First-principles data

One NH3 molecule in SiO₂ (amorphous) (at one supercell's bottleneck, ringed by 9 Si and 9 O atoms and centred 2.17 Å from the nearest atom of the empty host, with a closest H–O contact of 2.05 Å) was studied in rev-vdW-DF2 on r²SCAN+rVV10 geometries (remark: not checked against measurements; a learned potential made the glass), where its activation energy of permeability (peak of the lowest-barrier path across the glass, gas-phase reference) equals 0.23 eV and its percolation barrier for diffusion through the glass, measured from the deepest site equals 0.76 eV.